Compound, Symmetry, System, Functional, Remark, Result
orthorhombic CrTiH, #38, "(010) face, 8.0-Å-thick slab", PW91, doubtful, DOS within ~0.2 eV of EF 0.933 states/eV per atom
trigonal Sc2Ge2Te5, #164, -, rev-vdW-DF2, -, bulk elastic modulus 35 GPa